Simulation summary

a regular O atom near the interface of nitrided SiO2 on the polar faces of 4H-SiC (1.0 Å into the amorphous SiO2 from interface 1, the Si face, (0001), of 4H-SiC against nitrided SiO2, total charge +1, reaction: H in a bond of the channel → H on the interface's O) was studied in r2SCAN + transition-state theory with a kT/h prefactor (remark: one path at one site in one model; not checked against measurements), where its log10 of the zero-point-corrected forward rate per second (at 125 °C) equals 4.9, its log10 of the zero-point-corrected forward rate per second (at 400 °C) equals 8.4, its log10 of the zero-point-corrected reverse rate per second (at 125 °C) equals -4.3 and its log10 of the zero-point-corrected reverse rate per second (at 400 °C) equals 3.0.
Within HISS + transition-state theory with a kT/h prefactor, nitrogen vacancy (V_N) in the vicinity of the Al2SiO5/GaN(0001) interface (0.8 Å into the GaN from interface 2, the N face, (000-1), of GaN against Al2SiO5, total charge +1, reaction: among the atoms of the N vacancy + H2, a step that breaks Ga-H and Si-H and forms Ga-H and Si-H) (remark: one path at one site in one model; a more direct path may be much lower; not checked against measurements) is found to have a log10 of the zero-point-corrected forward rate per second (at 125 °C) of -1.3, a log10 of the zero-point-corrected forward rate per second (at 400 °C) of 4.7, a log10 of the zero-point-corrected reverse rate per second (at 125 °C) of -1.3 and a log10 of the zero-point-corrected reverse rate per second (at 400 °C) of 4.7.
Within HSE06 + transition-state theory with a kT/h prefactor, oxygen vacancy (V_O) in the vicinity of the Al2O3/GaN(0001) interface (2.9 Å into the amorphous Al2O3 from interface 2, the N face, (000-1), of GaN against Al2O3, total charge +1, reaction: H in the O vacancy → the vacancy + H on a nearby anion) (remark: one path at one site in one model; not checked against measurements) is found to have a log10 of the zero-point-corrected forward rate per second (at 125 °C) of -15.5 and a log10 of the zero-point-corrected forward rate per second (at 400 °C) of -3.7.
a silicon dangling bond backed by two Si and one Ge near the interface of SiO2 on Si0.5Ge0.5(001) biaxially strained to Si (0.8 Å into the Si0.5Ge0.5 from interface 2, total charge 0, reaction: Si• + NH3 → Si-NH2 + H) was studied in HISS + transition-state theory with a kT/h prefactor (remark: one path at one site in one model; the bonds that change differ from those named; the released atom ends up bonded, not free; not checked against measurements), where its log10 of the zero-point-corrected forward rate per second (at 125 °C) equals -7.7, its log10 of the zero-point-corrected forward rate per second (at 400 °C) equals 1.0, its log10 of the zero-point-corrected reverse rate per second (at 125 °C) equals 0.2 and its log10 of the zero-point-corrected reverse rate per second (at 400 °C) equals 5.7.
an In dangling bond with two As and one O back bonds near the interface between Al2O3 and In-terminated InAs(001) (0.7 Å into the InAs from interface 2, the lower cation-terminated (001) face of InAs against Al2O3, total charge +1, reaction: In-H + H on an anion → bare In + H2) was studied in r2SCAN + transition-state theory with a kT/h prefactor (remark: one path at one site in one model; not checked against measurements), where its log10 of the zero-point-corrected forward rate per second (at 125 °C) equals 6.3 and its log10 of the zero-point-corrected forward rate per second (at 400 °C) equals 9.2.
Within r2SCAN + transition-state theory with a kT/h prefactor, an O vacancy near the SiO2/Si(001) interface (model 3) (0.9 Å into the Si from interface 1, total charge +1, reaction: Si-H-Si → Si-Si + H on a nearby anion) (remark: one path at one site in one model; not checked against measurements) is found to have a log10 of the zero-point-corrected forward rate per second (at 125 °C) of -9.6, a log10 of the zero-point-corrected forward rate per second (at 400 °C) of -0.2, a log10 of the zero-point-corrected reverse rate per second (at 125 °C) of 2.9 and a log10 of the zero-point-corrected reverse rate per second (at 400 °C) of 7.2.
an As dangling bond (backed by two Ga and one As) near the interface of Al2O3 on As-terminated GaAs(001) (1.6 Å into the GaAs from interface 2, the lower As-terminated (001) face of GaAs against Al2O3, total charge +1, reaction: As-H + H in a bond of the channel → bare As + H2) was studied in r2SCAN + transition-state theory with a kT/h prefactor (remark: one path at one site in one model; a route with other bond changes is lower; the bonds that change differ from those named; an end point may not be fully relaxed; not checked against measurements), where its log10 of the zero-point-corrected forward rate per second (at 125 °C) equals -10.8 and its log10 of the zero-point-corrected forward rate per second (at 400 °C) equals -0.9.
Within HISS + transition-state theory with a kT/h prefactor, near-interfacial oxygen vacancy in the Si4O5N2/Si(001) system (1.3 Å into the Si from interface 2, total charge +1, reaction: Si-H-Si → Si-Si + H on a nearby anion) (remark: one path at one site in one model; not checked against measurements) is found to have a log10 of the zero-point-corrected forward rate per second (at 125 °C) of -5.8 and a log10 of the zero-point-corrected forward rate per second (at 400 °C) of 2.1.
Within r2SCAN+rVV10 + transition-state theory with a kT/h prefactor, a Si dangling bond (backed by one Ge, one O and one Si) near the interface of HfO2/SiO2 on Si0.5Ge0.5(001) strained to Si (0.4 Å into the Si0.5Ge0.5 from interface 4, the lower (001) face of Si0.5Ge0.5 against SiO2, total charge 0, reaction: Si• + H2O → Si-OH + H) (remark: one path at one site in one model; the released atom ends up bonded, not free; more than one step, with one saddle converged; not checked against measurements) is found to have a log10 of the zero-point-corrected forward rate per second (at 125 °C) of -1.9, a log10 of the zero-point-corrected forward rate per second (at 400 °C) of 4.4, a log10 of the zero-point-corrected reverse rate per second (at 125 °C) of -5.6 and a log10 of the zero-point-corrected reverse rate per second (at 400 °C) of 2.2.
Within r2SCAN + transition-state theory with a kT/h prefactor, a Ga dangling bond back-bonded to three N atoms near the Al2O3/Al0.25Ga0.75N(0001) interface (0.9 Å into the Al0.25Ga0.75N from interface 1, the Ga face, (0001), of Al0.25Ga0.75N against Al2O3, total charge 0, reaction: Ga-H → bare Ga + H on a nearby anion) (remark: one path at one site in one model; not checked against measurements) is found to have a log10 of the zero-point-corrected forward rate per second (at 125 °C) of -16.5, a log10 of the zero-point-corrected forward rate per second (at 400 °C) of -4.3, a log10 of the zero-point-corrected reverse rate per second (at 125 °C) of 6.2 and a log10 of the zero-point-corrected reverse rate per second (at 400 °C) of 9.2.
an O dangling bond backed by one Hf near the amorphous HfO2/monolayer WSe2 interface (1.2 Å into the amorphous HfO2 from interface 1, total charge 0, reaction: O-H → bare O + H on a nearby anion) was studied in r2SCAN+rVV10 + transition-state theory with a kT/h prefactor (remark: one path at one site in one model; not checked against measurements), where its log10 of the zero-point-corrected forward rate per second (at 125 °C) equals -8.7, its log10 of the zero-point-corrected forward rate per second (at 400 °C) equals 0.3, its log10 of the zero-point-corrected reverse rate per second (at 125 °C) equals 6.7 and its log10 of the zero-point-corrected reverse rate per second (at 400 °C) equals 9.5.
Within HISS + transition-state theory with a kT/h prefactor, an N-Ga3 dangling bond near the polar Al0.25Ga0.75N/Si3N4 interfaces (0.9 Å into the Al0.25Ga0.75N from interface 2, the N face, (000-1), of Al0.25Ga0.75N against Si3N4, total charge 0, reaction: N-H → bare N + H on a nearby anion) (remark: one path at one site in one model; not checked against measurements) is found to have a log10 of the zero-point-corrected forward rate per second (at 125 °C) of 7.4, a log10 of the zero-point-corrected forward rate per second (at 400 °C) of 9.9, a log10 of the zero-point-corrected reverse rate per second (at 125 °C) of 8.8 and a log10 of the zero-point-corrected reverse rate per second (at 400 °C) of 10.7.
an O vacancy near the amorphous SiO2/β-Ga2O3(-201) interface (1.0 Å into the β-Ga2O3 from interface 1, total charge +2, reaction: H in the O vacancy + H on a nearby anion → the vacancy + H2) was studied in HISS + transition-state theory with a kT/h prefactor (remark: one path at one site in one model; not checked against measurements), where its log10 of the zero-point-corrected forward rate per second (at 125 °C) equals -6.5, its log10 of the zero-point-corrected forward rate per second (at 400 °C) equals 1.7, its log10 of the zero-point-corrected reverse rate per second (at 125 °C) equals -5.8 and its log10 of the zero-point-corrected reverse rate per second (at 400 °C) equals 2.1.
Within HSE06 + transition-state theory with a kT/h prefactor, a Si dangling bond back-bonded to three Si atoms near the Al2O3/Si(001) interface (0.5 Å into the Si from interface 2, the lower (001) face of Si against Al2O3, total charge 0, reaction: Si-H + H′2 → Si-H′ + HH′) (remark: one path at one site in one model; this method missed its lab check) is found to have a log10 of the zero-point-corrected forward rate per second (at 125 °C) of -19.2, a log10 of the zero-point-corrected forward rate per second (at 400 °C) of -5.9, a log10 of the zero-point-corrected reverse rate per second (at 125 °C) of -18.1 and a log10 of the zero-point-corrected reverse rate per second (at 400 °C) of -5.2.
missing O atom near the interface of amorphous La2O3 with amorphous HfO2 (2.3 Å into the amorphous La2O3 from interface 1, total charge +1, reaction: H in the O vacancy → the vacancy + H on a nearby anion) was studied in r2SCAN + transition-state theory with a kT/h prefactor (remark: one path at one site in one model; not checked against measurements), where its log10 of the zero-point-corrected forward rate per second (at 125 °C) equals -13.0 and its log10 of the zero-point-corrected forward rate per second (at 400 °C) equals -2.2.
an O dangling bond (backed by two Al) near the interface of amorphous Al2O3 on monolayer WSe2 (1.3 Å into the amorphous Al2O3 from interface 1, total charge 0, reaction: O-H → bare O + H on a nearby anion) was studied in r2SCAN+rVV10 + transition-state theory with a kT/h prefactor (remark: one path at one site in one model; may include a change elsewhere in the stack; not checked against measurements), where its log10 of the zero-point-corrected forward rate per second (at 125 °C) equals 7.5, its log10 of the zero-point-corrected forward rate per second (at 400 °C) equals 10.0, its log10 of the zero-point-corrected reverse rate per second (at 125 °C) equals 8.6 and its log10 of the zero-point-corrected reverse rate per second (at 400 °C) equals 10.6.
Within r2SCAN + transition-state theory with a kT/h prefactor, a Ge dangling bond back-bonded to three Ge atoms near the GeO2/Ge(110) interface (0.9 Å into the Ge from interface 1, total charge 0, reaction: Ge• + H2 → Ge-H + H) (remark: one path at one site in one model; the released atom ends up bonded, not free; may include a change elsewhere in the stack; not checked against measurements) is found to have a log10 of the zero-point-corrected forward rate per second (at 125 °C) of 4.2, a log10 of the zero-point-corrected forward rate per second (at 400 °C) of 8.0, a log10 of the zero-point-corrected reverse rate per second (at 125 °C) of 6.1 and a log10 of the zero-point-corrected reverse rate per second (at 400 °C) of 9.1.
an N vacancy near the interface of pseudomorphic Al0.25Ga0.75N on GaN(0001) (3.5 Å into the Al0.25Ga0.75N from interface 1, the Ga face, (0001), of GaN against Al0.25Ga0.75N, total charge +2, reaction: H in the N vacancy → the vacancy + H on a nearby anion) was studied in r2SCAN + transition-state theory with a kT/h prefactor (remark: one path at one site in one model; not checked against measurements), where its log10 of the zero-point-corrected forward rate per second (at 125 °C) equals -14.6, its log10 of the zero-point-corrected forward rate per second (at 400 °C) equals -3.1, its log10 of the zero-point-corrected reverse rate per second (at 125 °C) equals 5.7 and its log10 of the zero-point-corrected reverse rate per second (at 400 °C) equals 8.9.
Within r2SCAN+rVV10 + transition-state theory with a kT/h prefactor, near-interfacial V_O in Si0.75Ge0.25(001)/SiO2/HfO2 (Si0.75Ge0.25 pseudomorphic to Si) (1.2 Å into the amorphous SiO2 from interface 1, the upper (001) face of Si0.75Ge0.25 against SiO2, total charge 0, reaction: Si-Si + H2O → Si-OH + H-Si) (remark: one path at one site in one model; may include a change elsewhere in the stack; not checked against measurements) is found to have a log10 of the zero-point-corrected forward rate per second (at 125 °C) of 5.6, a log10 of the zero-point-corrected forward rate per second (at 400 °C) of 8.8, a log10 of the zero-point-corrected reverse rate per second (at 125 °C) of -19.8 and a log10 of the zero-point-corrected reverse rate per second (at 400 °C) of -6.2.
an unbroken Si-O bond near the HfSiO4-on-Si(001) interface (0.1 Å into the Si from interface 1, the upper (001) face of Si against HfSiO4, total charge 0, reaction: Si-O + HF → Si-F + H-O) was studied in r2SCAN+rVV10 + transition-state theory with a kT/h prefactor (remark: one path at one site in one model; not checked against measurements), where its log10 of the zero-point-corrected forward rate per second (at 125 °C) equals -8.1 and its log10 of the zero-point-corrected forward rate per second (at 400 °C) equals 0.7.
Within HSE06+D3(BJ) + transition-state theory with a kT/h prefactor, a regular Al–Sn bond near the a-Al2O3/SnO(001) interface (0.7 Å into the SnO from interface 1, total charge 0, reaction: Al-Sn + HF → Al-F + H-Sn) (remark: one path at one site in one model; may include a change elsewhere in the stack; more than one step, with one saddle converged; not checked against measurements) is found to have a log10 of the zero-point-corrected forward rate per second (at 125 °C) of -5.7 and a log10 of the zero-point-corrected forward rate per second (at 400 °C) of 2.1.
a threefold-coordinated Ge with a dangling bond, bonded to two Ge and one Si, near the interface of SiO2 on strain-relaxed Si0.25Ge0.75(001) (0.5 Å into the Si0.25Ge0.75 from interface 2, total charge 0, reaction: Ge• + HCl → Ge-Cl + H) was studied in HSE06 + transition-state theory with a kT/h prefactor (remark: one path at one site in one model; a route with other bond changes is lower; not checked against measurements), where its log10 of the zero-point-corrected forward rate per second (at 125 °C) equals -1.3 and its log10 of the zero-point-corrected forward rate per second (at 400 °C) equals 4.7.